Formula; Symmetry; Method; Result
NbFeAs; F-43m; r2SCAN + SOC; "valence spin splitting 0.00 meV; conduction spin splitting 0.00 meV"
CuCoSiS4; #74; r2SCAN + SOC; "valence spin splitting 0.00 meV; valence spin splitting coefficient α 0.00 eV Å; conduction spin splitting 0.00 meV; conduction spin splitting coefficient α 0.00 eV Å"
SrCa3N2Br2; #6; r2SCAN + SOC; "valence spin splitting 0.00 meV; conduction spin splitting 0.00 meV"
beta-HfMo2O8; C2/c; r2SCAN + SOC; "valence spin splitting 0.00 meV; valence spin splitting coefficient α 0.00 eV Å; conduction spin splitting 0.00 meV; conduction spin splitting coefficient α 0.00 eV Å"
Sr2Pt3O8; R-3m; r2SCAN + SOC; "valence spin splitting 0.00 meV; valence spin splitting coefficient α 0.00 eV Å; conduction spin splitting 0.00 meV; conduction spin splitting coefficient α 0.00 eV Å"
barium selenite; #62; r2SCAN + SOC; "valence spin splitting 0.00 meV; valence spin splitting coefficient α 0.00 eV Å; conduction spin splitting 0.00 meV; conduction spin splitting coefficient α 0.00 eV Å"
BaTlBi; #156; r2SCAN + SOC; "valence spin splitting 380 meV; conduction spin splitting 470 meV"
SrCaPdO3; #12; r2SCAN + SOC; "valence spin splitting 0.00 meV; valence spin splitting coefficient α 0.00 eV Å; conduction spin splitting 0.00 meV; conduction spin splitting coefficient α 0.00 eV Å"
Ga2Te2BrCl; #8; r2SCAN + SOC; "valence spin splitting 0.00 meV; valence spin splitting coefficient α 0.14 eV Å; conduction spin splitting 0.00 meV"
BaLa2ZnS5; #140; r2SCAN + SOC; "valence spin splitting 0.00 meV; valence spin splitting coefficient α 0.00 eV Å; conduction spin splitting 0.00 meV; conduction spin splitting coefficient α 0.00 eV Å"
sodium orthotitanate; #2; r2SCAN + SOC; "valence spin splitting 0.00 meV; valence spin splitting coefficient α 0.00 eV Å; conduction spin splitting 0.00 meV; conduction spin splitting coefficient α 0.00 eV Å"
CuAlBr3Cl; #1; r2SCAN + SOC; "valence spin splitting 0.00 meV; valence spin splitting coefficient α 0.06 eV Å; conduction spin splitting 0.00 meV; conduction spin splitting coefficient α 0.06 eV Å"
BaCd2(PO4)2; R-3; r2SCAN + SOC; "valence spin splitting 0.00 meV; valence spin splitting coefficient α 0.00 eV Å; conduction spin splitting 0.00 meV; conduction spin splitting coefficient α 0.00 eV Å"
Tl2GeF4; Fmm2; r2SCAN + SOC; "valence spin splitting 0.00 meV; conduction spin splitting 79 meV; conduction spin splitting coefficient α 0.36 eV Å"
CsTlIBr; #160; r2SCAN + SOC; "valence spin splitting 84 meV; valence spin splitting coefficient α 0.48 eV Å; conduction spin splitting 0.00 meV"
vanadyl arsenate; #62; r2SCAN + SOC; "valence spin splitting 0.00 meV; valence spin splitting coefficient α 0.00 eV Å; conduction spin splitting 0.00 meV; conduction spin splitting coefficient α 0.00 eV Å"